First-principles data

1. monoclinic CoIrRu16 (C2/m): r²SCAN electronic DOS in a window of about ±0.4 eV centered on the Fermi energy 1.045 states/eV per atom, energy of mixing ΔE_mix (reference states: IrRu8 and CoRu8, both in space group I4/mmm) 1.831 meV atom⁻¹
2. La2Pt2PAsO2 (P4mm): MS-B86bl electronic DOS in a window of about ±0.4 eV centered on the Fermi energy 0.393 states/eV per atom
3. Ti5Ru8Al3 (P2/m), Ga substituting for Al (site 2 of 2), 1 in 6: PBEsol electronic DOS in a window of about ±0.4 eV centered on the Fermi energy 0.451 states/eV per atom
4. Ti2ZnSn (P4/mmm), neutral Zn vacancy, 32-atom cell: r²SCAN electronic DOS in a window of about ±0.4 eV centered on the Fermi energy 0.771 states/eV per atom
5. trigonal Hf3S2Te4 (P3m1): HSE06+D3(BJ) (remark: doubtful) electronic DOS in a window of about ±0.4 eV centered on the Fermi energy 0.114 states/eV per atom
6. Nb5Bi (C2/m): HSE12s electronic DOS in a window of about ±0.4 eV centered on the Fermi energy 0.612 states/eV per atom
7. NbRh (P4/mmm), Co substituting for Nb, 1 in 16: HSE12 electronic DOS in a window of about ±0.4 eV centered on the Fermi energy 0.464 states/eV per atom
8. trigonal Ag4Cu5 (P3m1), substitutional gold on the silver site (site 3 of 4), 25% Au doping: r²SCAN electronic DOS in a window of about ±0.4 eV centered on the Fermi energy 0.278 states/eV per atom
9. rhombohedral Sc8As3Te4S (R-3m), neutral tellurium on the arsenic site, 32-atom supercell: LDA electronic DOS in a window of about ±0.4 eV centered on the Fermi energy 0.498 states/eV per atom
10. triclinic Ti4CO5 (P-1), substitutional manganese on the titanium site (next to 1 C and 5 O), 1/12 substitution: PBEsol electronic DOS in a window of about ±0.4 eV centered on the Fermi energy 0.376 states/eV per atom, electron spin polarization in an energy window around E_F 7.08 %, total spin moment m_s of the cell 4.185 Bohr magnetons, largest single-site spin moment (m_max) 3.453 Bohr magnetons
11. orthorhombic WTi2Al3 (Amm2): r²SCAN electronic DOS in a window of about ±0.4 eV centered on the Fermi energy 0.659 states/eV per atom
12. cubic Rh6SnSb (Fm-3m), substitutional indium on the tin site, 1/4 substitution: PBEsol electronic DOS in a window of about ±0.4 eV centered on the Fermi energy 1.012 states/eV per atom
13. MnAl (Pm-3m), Ta substituting for Al, 1 in 16: r²SCAN electronic DOS in a window of about ±0.4 eV centered on the Fermi energy 0.531 states/eV per atom, electron spin polarization in an energy window around E_F -31.43 %, largest single-site spin moment (m_max) 3.392 Bohr magnetons
14. hexagonal Mn2ZnC (P6_3/mmc), neutral manganese vacancy, 32-atom supercell: r²SCAN electronic DOS in a window of about ±0.4 eV centered on the Fermi energy 0.402 states/eV per atom, electron spin polarization in an energy window around E_F -30.57 %, total spin moment m_s of the cell 35.52 Bohr magnetons, largest single-site spin moment (m_max) 2.634 Bohr magnetons
15. orthorhombic Ag5CuSn2 (Fmm2), substitutional nickel on the silver site (site 2 of 5), 1/20 substitution: PBEsol electronic DOS in a window of about ±0.4 eV centered on the Fermi energy 0.301 states/eV per atom
16. cubic Nb2TaMo (Fm-3m): MS1 electronic DOS in a window of about ±0.4 eV centered on the Fermi energy 1.068 states/eV per atom
17. tetragonal Ca3HfPd4 (P4/mmm), neutral palladium vacancy (8-fold site), 32-atom supercell: OFR2 (remark: doubtful) electronic DOS in a window of about ±0.4 eV centered on the Fermi energy 0.513 states/eV per atom
18. tetragonal NpSi3 (P4/mmm), substitutional hafnium on the neptunium site, 1/8 substitution: PBEsol electronic DOS in a window of about ±0.4 eV centered on the Fermi energy 1.053 states/eV per atom, electron spin polarization in an energy window around E_F 8.84 %, largest single-site spin moment (m_max) 2.429 Bohr magnetons
19. monoclinic ordered W0.6875Mo0.3125 (Pm), neutral molybdenum vacancy (site 3 of 4), 32-atom supercell: HSE06 electronic DOS in a window of about ±0.4 eV centered on the Fermi energy 0.379 states/eV per atom
20. Si7C5 (Pm): PBEsol electronic DOS in a window of about ±0.4 eV centered on the Fermi energy 0.168 states/eV per atom
21. Cu3Au-type Pt3Sn, substitutional lutetium on the tin site, 1/8 substitution: r²SCAN electronic DOS in a window of about ±0.4 eV centered on the Fermi energy 0.357 states/eV per atom
22. tetragonal CaRu2BGe2 (P4/mmm): SCAN electronic DOS in a window of about ±0.4 eV centered on the Fermi energy 0.336 states/eV per atom
23. Co5Pt6Cu (Cmmm): PBEsol electronic DOS in a window of about ±0.4 eV centered on the Fermi energy 1.088 states/eV per atom, electron spin polarization in an energy window around E_F -49.48 %, Hill shear modulus 112.8 GPa, aggregate Young's modulus Y (VRH) 293.0 GPa, largest single-site spin moment (m_max) 1.918 Bohr magnetons, ν (Hill average) 0.299
24. trigonal ordered TaSnS3.5Se0.5 (P3m1), substitutional arsenic on the sulfur site (site 1 of 7), 1/28 substitution: HSEsol electronic DOS in a window of about ±0.4 eV centered on the Fermi energy 0.276 states/eV per atom
25. tetragonal cupric oxide (I4/m), neutral copper vacancy, 32-atom supercell: HSE06 electronic DOS in a window of about ±0.4 eV centered on the Fermi energy 0.346 states/eV per atom
26. orthorhombic MgW2O6 (Pmn2_1), substitutional sulfur on the oxygen site (site 1 of 4), 1/24 substitution: N12 electronic DOS in a window of about ±0.4 eV centered on the Fermi energy 0.347 states/eV per atom
27. rhombohedral BiRu3O6 (R3): r²SCAN electronic DOS in a window of about ±0.4 eV centered on the Fermi energy 0.636 states/eV per atom
28. cubic LaNi4Cu (F-43m), substitutional cobalt on the copper site, 1/4 substitution: HSEsol electronic DOS in a window of about ±0.4 eV centered on the Fermi energy 0.401 states/eV per atom, electron spin polarization in an energy window around E_F -57.15 %, total spin moment m_s of the cell 8.238 Bohr magnetons, largest single-site spin moment (m_max) 1.947 Bohr magnetons
29. orthorhombic Mo4NiCuAl10 (Pmmm), substitutional zinc on the aluminum site (next to 6 Al, 2 Cu and 4 Mo), 1/20 substitution: PBEsol electronic DOS in a window of about ±0.4 eV centered on the Fermi energy 0.495 states/eV per atom, electron spin polarization in an energy window around E_F -10.77 %, total spin moment m_s of the cell 0.931 Bohr magnetons, largest single-site spin moment (m_max) 0.276 Bohr magnetons
30. HfTiNi2Cu2In2 (P-4m2), neutral Ti-on-Hf antisite, 32-atom cell: r2SCAN+rVV10 electronic DOS in a window of about ±0.4 eV centered on the Fermi energy 0.468 states/eV per atom
31. rhombohedral V2HfTa2C5 (R3m), substitutional nitrogen on the carbon site (next to 3 Hf and 3 Ta), 1/20 substitution: HISS electronic DOS in a window of about ±0.4 eV centered on the Fermi energy 0.224 states/eV per atom
32. triclinic ZrTa3Si4C8 (P1): optPBE-vdW electronic DOS in a window of about ±0.4 eV centered on the Fermi energy 0.301 states/eV per atom